Calculated properties

HSE06 run on (11-20)-oriented trigonal NaFeO6I surface (space group P312), slab thickness = 5.0 Å finished: maximum site-projected spin moment = 3.164 Bohr magnetons